{"formula": "Mg4HfZrO8", "sg": "C2/m", "xc": "DFT-PBEsol", "remark": "doubtful", "direction-averaged hole mass mh (harmonic mean) [m_0]": 1.785}